Simulation summary

Crystal, Symmetry, Theory, Calculated energy band gap [eV], observed
zinc-blende Ge0.5Si0.5, -, HSE, 1.10, "Ge0.5Si0.5 (alloy, amorphous): optical gap = 1.45 eV (film, hydrogenated a-Si,Ge:H, about 50 at.% Ge, glow discharge, Tauc plot)"
iron thioaluminate, I-4, HSE, 3.09, -
Ag2SnSeS2, Cmc21, HSE, 1.04, -
C16H10N2O3, P-1, HSE, 4.01, -